Computed values

Formula  Space group  Case  Theory  Remark  ¹⁷O principal hyperfine coupling constant (smallest in magnitude) [MHz]  Oxygen-17 hyperfine interaction tensor eigenvalue with the middle absolute value [MHz]  Largest-magnitude principal value of the ¹⁷O hyperfine tensor [MHz]  Core-polarization contribution to the ¹⁷O isotropic hyperfine coupling constant [MHz]
magnesium oxide  -  Mn_Mg defect, charge +1, spin 2, about D4h symmetry, nucleus: O with 1 Mn at 1.98 Å and 5 Mg at 2.12 to 2.26 Å, 1.98 Å from the atom with the most spin, mean of 4 alike  hybrid DFT (HSE06)  -  1.47  -2.81  -3.37  0.03
theta-Al2O3  C2/m  Mg on Al's site next to Mg on Al's site, charge 0, spin 1, on the Al site with 6 O at a mean 1.93 Å and the Al site with 6 O at a mean 1.93 Å, about Ci symmetry, nucleus: O with 3 Al at 1.77 to 1.88 Å, 2.61 Å from the atom with the most spin, mean of 2 alike  hybrid DFT (HSE06)  -  -0.60  -0.68  -15.7  4.02
m-zirconia  -  Ru_Zr defect, charge -3, spin 1/2, about C1 symmetry, nucleus: O with 1 Ru at 2.06 Å and 3 Zr at 2.10 to 2.22 Å, 2.06 Å from the atom with the most spin  hybrid DFT (HSE06)  this charge is never the stable one  -2.64  -4.12  -22.6  4.01
HfZrO4  Pc  Sr on Hf's site next to interstitial H, polar orthorhombic phase, Hf and Zr in alternate (001) planes, charge 0, spin 1/2, about C1 symmetry, nucleus: O with 2 Hf at 2.04 to 2.14 Å and 1 Zr at 2.17 Å, 4.56 Å from the atom with the most spin  hybrid DFT (HSE06)  this charge is never the stable one  0.02  0.12  -8.90  2.44
monoclinic HfO2  P21/c  Nb on Hf's site next to Sn on Hf's site, charge -2, spin 1/2, about C1 symmetry, nucleus: O with 1 Hf at 2.01 Å, 1 Nb at 2.02 Å and 1 Sn at 2.25 Å, 2.02 Å from the atom with the most spin  hybrid DFT (HSE06)  -  -5.83  8.31  10.4  1.94
β-Ga2O3  C2/m  Zr on Ga's site next to interstitial O, charge 0, spin 1/2, on the Ga site with 6 O at a mean 2.00 Å, about C1 symmetry, nucleus: O with 3 Ga at 1.81 to 1.97 Å, 4.41 Å from the atom with the most spin  hybrid DFT (HSE06)  this charge is never the stable one  -9.10  -9.22  -22.1  3.31